Calculated properties

Fe$_3$V$_2$Ta(110) [P4/mmm, No. 123], 9.9 Å thick film by PBEsol => electronic density of states near the Fermi level (within about 0.2 eV) 0.828 states/eV per atom
Zr2Ta3C5 [I4/mmm], (110) surface, 9.1 Å film by TASK => electronic density of states near the Fermi level (within about 0.2 eV) 0.202 states/eV per atom
CrTa$_2$S$_5$Se [Cm, No. 8], two-dimensional (2D) nanosheet, 1L nanosheet by HISS => electronic density of states near the Fermi level (within about 0.2 eV) 0.215 states/eV per atom, spin polarization near E$_F$ -100 %, maximum spin magnetic moment on a single atom 2.816 μB
Ru2CuAl6 [C2/m] by BLYP => electronic density of states near the Fermi level (within about 0.2 eV) 0.203 states/eV per atom
In$_2$CaGe$_2$(11$\bar{2}$0) [P$\bar{3}$m1, No. 164], 8.9 Å thick film by r²SCAN => electronic density of states near the Fermi level (within about 0.2 eV) 0.051 states/eV per atom
Mo$_4$W$_5$Nb(101) [P4/mmm, No. 123], 12.4 Å thick film by r²SCAN => electronic density of states near the Fermi level (within about 0.2 eV) 0.719 states/eV per atom
C40 tantalum disilicide(11$\bar{2}$0) [P6$_4$22, No. 181], 10.3 Å thick film by r²SCAN => electronic density of states near the Fermi level (within about 0.2 eV) 0.420 states/eV per atom
NiCo$_2$TiSi$_2$(010) [P2$_1$/m, No. 11], 7.3 Å thick film by mBEEF => electronic density of states near the Fermi level (within about 0.2 eV) 0.659 states/eV per atom
iron (Fe) [Fm$\bar{3}$m, No. 225], (111) surface, 9.8 Å thick film by LDA => electronic density of states near the Fermi level (within about 0.2 eV) 1.826 states/eV per atom
Ba3Rh [Cmcm], (110) surface, 12.2 Å film by HSE06 => electronic density of states near the Fermi level (within about 0.2 eV) 0.763 states/eV per atom
Zn$_4$Rh$_5$Si(110) [P4/mmm, No. 123], 4.2 Å thick film by rev-vdW-DF2 (remark: doubtful) => electronic density of states near the Fermi level (within about 0.2 eV) 1.125 states/eV per atom
PtNi2Cu3 [P3m1], (11-20) surface, 7.8 Å film by HISS (remark: doubtful: the run may have ended in a false, metastable or unconverged electronic or spin state) => electronic density of states near the Fermi level (within about 0.2 eV) 0.228 states/eV per atom, spin polarization near E$_F$ -2.83 %
Y2ScZn [P4mm], (110) surface, 12.1 Å film by HSE06 => electronic density of states near the Fermi level (within about 0.2 eV) 0.994 states/eV per atom
CuHfGe$_2$(101) [P4/nmm, No. 129], 3.5 Å thick film by r²SCAN => electronic density of states near the Fermi level (within about 0.2 eV) 0.511 states/eV per atom
Ga$_5$CrTi$_6$(001) [Immm, No. 71], 18.0 Å thick film by PBEsol => electronic density of states near the Fermi level (within about 0.2 eV) 0.941 states/eV per atom
HfScN(11$\bar{2}$0) [P3m1, No. 156], 6.4 Å thick film by optB88-vdW => electronic density of states near the Fermi level (within about 0.2 eV) 0.973 states/eV per atom
In$_2$AgSr(11$\bar{2}$0) [R$\bar{3}$m, No. 166], 9.3 Å thick film by LDA => electronic density of states near the Fermi level (within about 0.2 eV) 0.550 states/eV per atom
Ru$_2$NbTi(110) [P4/mmm, No. 123], 8.6 Å thick film by HSE06 (remark: doubtful) => electronic density of states near the Fermi level (within about 0.2 eV) 0.510 states/eV per atom
AgScAs$_2$, (101) surface slab, ca. 11 Å thick, in the ordered crystal's own setting, outermost Ag sites occupied by Li by vdW-DF-C09 => electronic density of states near the Fermi level (within about 0.2 eV) 0.410 states/eV per atom
AgZn4 [C2/m] by HSE06 => electronic density of states near the Fermi level (within about 0.2 eV) 0.221 states/eV per atom
InHf$_4$C$_2$As(11$\bar{2}$0) [P$\bar{6}$m2, No. 187], 8.3 Å thick film by r²SCAN => electronic density of states near the Fermi level (within about 0.2 eV) 0.432 states/eV per atom
PtCaSi(010) [Pnma, No. 62], 4.3 Å thick film by HSE12 => electronic density of states near the Fermi level (within about 0.2 eV) 0.432 states/eV per atom
AlScGe [P4/nmm, No. 129] by PBEsol => electronic density of states near the Fermi level (within about 0.2 eV) 0.525 states/eV per atom
Ni$_5$Ir(010) [Cm, No. 8], 7.6 Å thick film by vdW-DF => electronic density of states near the Fermi level (within about 0.2 eV) 1.611 states/eV per atom, spin polarization near E$_F$ -56.15 %, maximum spin magnetic moment on a single atom 0.791 μB
Cu$_2$Au$_3$Zr$_3$(10$\bar{1}$0) [P$\bar{6}$2m, No. 189], 11.9 Å thick film by HSE06 => electronic density of states near the Fermi level (within about 0.2 eV) 0.698 states/eV per atom
Sc2As [P4/nmm], (001) surface, 7.4 Å film by TASK => electronic density of states near the Fermi level (within about 0.2 eV) 0.845 states/eV per atom
VPd [Pnma], (100) surface, 9.2 Å film by PBEsol => electronic density of states near the Fermi level (within about 0.2 eV) 1.054 states/eV per atom, spin polarization near E$_F$ 11.98 %, maximum spin magnetic moment on a single atom 1.346 μB
ZnTaTiC(11$\bar{2}$0) [R3m, No. 160], 7.7 Å thick film by r²SCAN => electronic density of states near the Fermi level (within about 0.2 eV) 0.584 states/eV per atom
Ta5RhPt4 [P4/mmm], (101) surface, 8.3 Å film by r²SCAN => electronic density of states near the Fermi level (within about 0.2 eV) 0.891 states/eV per atom
ordered Sr$_{0.5}$Ca$_{0.5}$Ga [Amm2, No. 38] by vdW-DF3-opt1 => electronic density of states near the Fermi level (within about 0.2 eV) 0.550 states/eV per atom, average Fermi velocity 4.637 10⁵ m/s
Cu$_2$PtCo(100) [I$\bar{4}$m2, No. 119], 3.7 Å thick film by LDA => electronic density of states near the Fermi level (within about 0.2 eV) 1.231 states/eV per atom, spin polarization near E$_F$ -66.77 %, maximum spin magnetic moment on a single atom 1.883 μB
PdPt$_4$Fe, (101) surface slab, thickness ~11 Å, Au replacing the outermost Pt atoms by PBEsol => electronic density of states near the Fermi level (within about 0.2 eV) 1.203 states/eV per atom, spin polarization near E$_F$ -5.64 %, maximum spin magnetic moment on a single atom 3.063 μB